At the r2SCAN level, monoclinic BaPt₂Ge₂ (#12) shows an interband ε2 (0.5 eV) of 12, an interband ε2 (0.75 eV) of 12, an interband ε2 (1 eV) of 14, an interband ε2 (1.25 eV) of 15, an interband ε2 (1.5 eV) of 17 and an interband ε2 (2 eV) of 18. At the r2SCAN level, orthorhombic Zr₃NiPt₂ZnIn₂ (#38) shows an interband ε2 (3 eV) of 16 and an interband ε2 (5 eV) of 9.8. At the r2SCAN level, La3Rh7P2 (Cmmm) shows an interband ε2 (3 eV) of 13 and an interband ε2 (5 eV) of 8.4. According to r2SCAN, CaIr2Al2 (P4/mbm) has an interband ε2 (0.5 eV) of 27, an interband ε2 (0.75 eV) of 23, an interband ε2 (1 eV) of 19, an interband ε2 (1.25 eV) of 18, an interband ε2 (1.5 eV) of 21 and an interband ε2 (2 eV) of 14. According to r2SCAN, HfZr2N3 (Immm) has an interband ε2 (0.5 eV) of 63, an interband ε2 (0.75 eV) of 27, an interband ε2 (1 eV) of 8.7, an interband ε2 (1.25 eV) of 4.1, an interband ε2 (1.5 eV) of 2.5 and an interband ε2 (2 eV) of 1.2. According to r2SCAN, Ba3Ga2Ge2 (C2/m) has an interband ε2 (0.5 eV) of 23, an interband ε2 (0.75 eV) of 21, an interband ε2 (1 eV) of 14, an interband ε2 (1.25 eV) of 11, an interband ε2 (1.5 eV) of 12 and an interband ε2 (2 eV) of 13. According to r2SCAN, VCr2Ir5 (Immm) has an interband ε2 (0.5 eV) of 67, an interband ε2 (0.75 eV) of 54, an interband ε2 (1 eV) of 55, an interband ε2 (1.25 eV) of 47, an interband ε2 (1.5 eV) of 44 and an interband ε2 (2 eV) of 40. According to r2SCAN, monoclinic Pt₃Zn (#12) has an interband ε2 (3 eV) of 12 and an interband ε2 (5 eV) of 5.5. At the r2SCAN level, orthorhombic LaPdPt (#74) shows an interband ε2 (0.5 eV) of 48, an interband ε2 (0.75 eV) of 52, an interband ε2 (1 eV) of 51, an interband ε2 (1.25 eV) of 34, an interband ε2 (1.5 eV) of 26 and an interband ε2 (2 eV) of 22. At the r2SCAN level, tetragonal SrMo₂Ge₂C (#123) shows an interband ε2 (0.5 eV) of 11, an interband ε2 (0.75 eV) of 16, an interband ε2 (1 eV) of 24, an interband ε2 (1.25 eV) of 26, an interband ε2 (1.5 eV) of 26 and an interband ε2 (2 eV) of 21. At the r2SCAN level, orthorhombic YbRhB₄ (#55) shows an interband ε2 (3 eV) of 14 and an interband ε2 (5 eV) of 6.9. According to r2SCAN, RhPt2Ge4 (R-3m) has an interband ε2 (3 eV) of 15 and an interband ε2 (5 eV) of 8.6.